Computed values

Task: estimate the ωB97X-D3(BJ) result for gaseous MnCp(CO)(PH3)⁺ (sextet, cation of: carbonyl(cyclopentadienyl)(phosphine)manganese) (remark: a ground state's spin is unsure).
Answer: ZPE 3.212 eV

Q: What does ωB97X-D3(BJ) give for gaseous Cu(nacnac)(NCMe)⁻ (doublet, anion of: (acetonitrile)(N,N'-dimethyl-2,4-pentanediiminato)copper) (remark: the ion is at best metastable)?
A: The ZPE is 6.472 eV.

Q: What does ωB97X-D3(BJ) give for gaseous SbH(iPr)2⁻ (doublet, anion of: hydridodiisopropylantimony) (remark: the ion is at best metastable)?
A: The ZPE is 5.183 eV.

Q: What does ωB97X-D3(BJ) give for gaseous Hf(vinyl)(NMe2)3 (name: tris(dimethylamido)(vinyl)hafnium)?
A: The ZPE is 7.802 eV.

Task: estimate the ωB97X-D3(BJ) result for gaseous Mo(NH3)⁻ (sextet, in loosely held pieces, anion of: amminemolybdenum).
Answer: ZPE 0.953 eV, lowest harmonic frequency 61 1/cm and highest ν_harm 3568 1/cm

Q: What does ωB97X-D3(BJ) give for gaseous LaCl3(thf)⁻ (doublet, anion of: trichloro(tetrahydrofuran)lanthanum)?
A: The ZPE is 3.318 eV.

Q: What does ωB97X-D3(BJ) give for gaseous MoF5(hmds)⁻ (doublet, anion of: (bis(trimethylsilyl)amido)pentafluoromolybdenum)?
A: The ZPE is 6.617 eV.

Q: What does ωB97X-D3(BJ) give for gaseous CoCp(py) (name: (cyclopentadienyl)(pyridine)cobalt)?
A: The ZPE is 4.765 eV.

Q: What does ωB97X-D3(BJ) give for gaseous Fe(CO)4(PF3)⁺ (doublet, cation of: tetracarbonyl(trifluorophosphine)iron)?
A: The ZPE is 1.221 eV.

Q: What does ωB97X-D3(BJ) give for gaseous SiF3(iPr-amd)⁺ (doublet, cation of: (N,N'-diisopropylacetamidinato)trifluorosilane)?
A: The ZPE is 6.964 eV.

Task: estimate the ωB97X-D3(BJ) result for gaseous Cr(CO)5(N2)⁺ (doublet, cation of: pentacarbonyl(dinitrogen)chromium).
Answer: ZPE 1.335 eV

Task: estimate the ωB97X-D3(BJ) result for gaseous CrO2(OEt)2⁺ (doublet, cation of: diethoxodioxochromium) (remark: the ion is at best metastable).
Answer: ZPE 3.968 eV